Simulation summary

RbIn5S8 in C2/m, Cl substituting for S (site 4 of 4), 1 in 16 by r²SCAN+SOC → theoretical largest gap near EF 1.816 eV, theoretical E_LUMO − E_HOMO 0.000 eV
monoclinic Mg₂Cd₂Se₃Te in C2 by HISS → theoretical largest gap near EF 2.764 eV, theoretical E_LUMO − E_HOMO 2.764 eV
triclinic Bi₅SbSe₂Te₇ in P1, P_{Se} (next to 6 Bi), 1 in 4 by HSE06+D3(BJ) → theoretical largest gap near EF 0.327 eV, theoretical E_LUMO − E_HOMO 0.000 eV
monoclinic MgZnSSe in Cm by MS0 → theoretical largest gap near EF 2.676 eV, theoretical E_LUMO − E_HOMO 2.676 eV
tetragonal Cs₄TeHI in I4mm by PBEsol → theoretical largest gap near EF 2.099 eV, theoretical E_LUMO − E_HOMO 2.099 eV
4H-ZnS in P63mc, As substituting for Zn (site 2 of 2), 1 in 16 by B3PW91 → theoretical largest gap near EF 1.496 eV, theoretical E_LUMO − E_HOMO 0.000 eV, total spin magnetic moment of the cell 1 μ_B, maximum local spin moment 0.323 μ_B [experimental value: undoped ZnS (4H, P63mc): band gap 3.85 eV]
tetragonal Ti₂VO₆ in P4₂/mnm, neutral Ti_{V}, 36-atom cell by HSE03 (remark: doubtful) → theoretical largest gap near EF 1.943 eV
Na2CrF4 in P21/c, O substituting for F (3-fold site), 1 in 16 by DD-r²SCANH → theoretical largest gap near EF 6.686 eV, theoretical E_LUMO − E_HOMO 6.686 eV, total spin magnetic moment of the cell 15 μ_B, maximum local spin moment 3.367 μ_B
rhombohedral Ca₃ScCoO₆ in R3̄c by HSE06 → theoretical largest gap near EF 4.636 eV, theoretical E_LUMO − E_HOMO 4.636 eV
cinnabar-type HgSe by r²SCAN50 → theoretical largest gap near EF 3.618 eV, theoretical E_LUMO − E_HOMO 3.618 eV [experimental value: HgSe (F-43m): band gap 0.0 eV (zero-gap material)]
monoclinic HfGeSiN₄ in Cm by AM05 → theoretical largest gap near EF 1.964 eV, theoretical E_LUMO − E_HOMO 1.964 eV
monoclinic Sr₂ZrPbO₆ in P2₁/c by LDA → theoretical largest gap near EF 2.381 eV, theoretical E_LUMO − E_HOMO 2.381 eV